Computed values

formula; symmetry; method; result
GaCo4Y4; C2/m; r2SCAN; "density 6.21 g/cm³; energy above competing phases 56 meV/atom; cohesive energy 4.47 eV/atom; states at Fermi level 0.60 per eV per atom"
TeSe; P1; r²SCAN+rVV10; "density 5.69 g/cm³; energy above competing phases 2 meV/atom; cohesive energy 2.62 eV/atom"
CsCl-type IrY; -; r2SCAN; "density 11.70 g/cm³; energy above competing phases 0 meV/atom; cohesive energy 6.48 eV/atom; states at Fermi level 0.25 per eV per atom"
Sc16Ge7BSe32; P-43m; HSEsol; "density 4.60 g/cm³; energy above competing phases 132 meV/atom"